DFT results

## In<sub>3</sub>Li [No. 221]
TM results
atomic volume: 21.9 A^3/atom

## Nb<sub>2</sub>VMn<sub>3</sub> [No. 123], ε<sub>biax</sub> = +2% in the (110) plane
r²SCAN+rVV10 results
atomic volume: 13.6 A^3/atom